derived from AMSET without the carriers' screening of phonons (r²SCAN's bands fitted to HSE06's, with spin-orbit coupling), and from the phonons' Boltzmann equation (r²SCAN) predicts that ordered Ga0.25Al0.75As in No. 215 has a maximum n-type thermoelectric figure of merit at 600 K (κ_L scaled from 300 K) of 0.075.
r2SCAN gives ordered Rb0.25Na0.75Hg in No. 51 a cell volume per atom of 29.9 Å3/atom.
r2SCAN predicts that Ru1 Si2 Sr1 in No. 11 has a net spin moment of 0.00 μB per atom.
Boltzmann equation in r²SCAN+U+rVV10 predicts that chromium triiodide in No. 193 (remark: without scattering by spins) has a lowest directional κ_L at 300 K (r2SCAN+U, phonon BTE) of 0.58 W/(m·K), a r2SCAN+U Boltzmann-transport phonon thermal conductivity anisotropy factor (highest/lowest direction) at T = 300 K of 15.35 and a directionally averaged lattice thermal conductivity κ_lat at 300 K from r2SCAN+U with van der Waals corrections of 3.33 W/(m·K).
Boltzmann equation in the hybrid HSE06 gives hexagonal perovskite Ba5Ta4O15 (temperature: 300) a mean phonon thermal conductivity at 300 K from Boltzmann transport with the HSE06 hybrid functional of 2.66 W/(m·K), a lowest directional lattice thermal conductivity at 300 K from the Boltzmann transport equation with HSE06 of 1.81 W/(m·K), a highest-to-lowest directional ratio of lattice thermal conductivity κ_l at 300 K obtained by solving the BTE with HSE06 of 1.70, an average phonon linewidth as a percentage of frequency at 300 K from a BTE calculation at the HSE06 level of 2.30 % and an off-diagonal fraction κ_OD/κ_L at 300 K from phonon Boltzmann transport at the HSE06 level of 17.44 %.
r²SCAN+rVV10 predicts that Cr2 Te4 Zn1 in No. 227 has a heat of formation of -0.48 eV/atom.
a photodiode's simulation (drift-diffusion, with HSE06's gap and carriers and r²SCAN+rVV10's spectrum) predicts that Cd2 S3 Zn1 in No. 44 (remark: for evenly absorbed light, since the calculation absorbs none) has a saturation photocurrent per unit area of 795.6 A/cm².
r²SCAN+rVV10 predicts that a Pt1 Te2 Th3(021) slab in No. 12 has an E_surf of 1.17 J/m2.